Simulation summary

V substituting for Si close to the interface of SiO2 with the polar 4H-SiC surfaces, in 4H-SiC, 1.3 Å from C-face SiO2/4H-SiC(000-1) interface 2, site coordinated by 4 C by hybrid DFT (HSE06) (remark: one site in one model; one charge is only metastable; includes a wider rearrangement of the stack; not converged with the cell's size) -> defect level (-1/-2) above E_V of 4H-SiC 3.46 eV, ε(-1/-2) relative to the conduction band minimum of 4H-SiC, measured downward -0.32 eV, ε(-1/-2) − E_VBM, a-SiO2 5.82 eV, trap level (-1/-2) below E_C of a-SiO2 1.65 eV, defect level (-1/-3) above E_V of 4H-SiC 3.41 eV, ε(-1/-3) relative to the conduction band minimum of 4H-SiC, measured downward -0.27 eV